| formula | space group | method | computed band gap [eV] |
|---|---|---|---|
| rhombohedral ZnHgCs2F6 | R-3m | DFT-r2SCAN | 2.94 |
| orthorhombic VLiF3 | Cmc21 | r2SCAN+U | 3.08 |